r²SCAN+rVV10 predicts that HCHO adsorbed on a β-Si$_{3}$N$_{4}$(0001) surface terminated with 6.0 NH$_{2}$ nm⁻² and 6.0 NH nm⁻² (molecular adsorption, coverage 0.67 nm⁻²) (remark: at best metastable, as a reacted form is lower in r2SCAN+rVV10) has a smallest interatomic distance between non-bonded adsorbate C and surface N atoms of 2.73 angstrom, a largest Δr(C–O) upon adsorption of 0.008 angstrom and a largest Δr(C–H) upon adsorption of -0.005 angstrom.